We ran DFT (r2SCAN) on Fe2TiSi (Fm-3m) and found that its net magnetic moment is 0.00 μB/atom.

When Cs2Nd2(SeO3)(TeO3)I4 (P2_1/m, #11) is calculated with hybrid DFT (HSE06) (remark: 4f moments left out), the net magnetic moment is 0.00 μB/atom.

We ran DFT (PBEsol) on ScPtH (scandium platinum hydride) (P4/mmm, #123) and found that its net magnetic moment is 0.00 μB/atom.

When Lu5Y5Ni4Pt4Au2Sn2Bi4Sb4 (I-4, #82) is calculated with DFT (r2SCAN), the net magnetic moment is 0.00 μB/atom.

We ran hybrid DFT (HSE06) on K2Ba7(O2)8 (P-1, #2) and found that its net magnetic moment is 0.00 μB/atom.

When HgGa2S2 (mercury gallium sulfide) (P-3m1, #164) is calculated with r2SCAN+rVV10, the net magnetic moment is 0.00 μB/atom.

When chalcopyrite AgGaS2 is calculated with r2SCANh, the net magnetic moment is 0.00 μB/atom.

When CuNb2O6 (copper niobium oxide) (P222, #16) is calculated with r2SCAN+U (remark: the magnetic order is undecided), the net magnetic moment is 0.06 μB/atom.

When CoRh2O4 (cobalt rhodium oxide) (Imma, #74) is calculated with r2SCAN+U, the net magnetic moment is 0.00 μB/atom.

When TeSe2 (P2/c, #13) is calculated with DFT (r2SCAN), the net magnetic moment is 0.00 μB/atom.

When FeCoBe2 (I4/mmm) is calculated with DFT (r2SCAN), the net magnetic moment is 0.00 μB/atom.

When LiZnVO4 (R3) is calculated with r2SCAN+U, the net magnetic moment is 0.00 μB/atom.